First-principles data

[r2SCAN on r2SCAN+rVV10 geometries] freestanding HfO₂ membrane with (001) faces and 6 cation layers, derived from the tetragonal P42/nmc polymorph, Miller indices referred to a 3.6 × 3.6 × 5.2 Å cell, 1 NH₃ adsorbed per 25 Å² surface cell on each side (remark: not checked against measurements; the film left that phase as it relaxed, and what it became depends on the search; sensitive to the arrangement of H): magnitude of the difference between its faces' vacuum levels = 0.01 eV
[r2SCAN+rVV10] a free-standing (110) film of 6 cation layers cut from tetragonal (P42/nmc) ZrO2, indexed on a 3.6 × 3.6 × 5.2 Å cell, with 2 HCl taken up on each face per 26 Å² cell (remark: not checked against measurements; it may have no barrier to the lower form; sensitive to the arrangement of H; only metastable): magnitude of the difference between its faces' vacuum levels = 0.01 eV, change in ionisation energy from the bare film (from the bulk band edge, mean of both faces) = 0.88 eV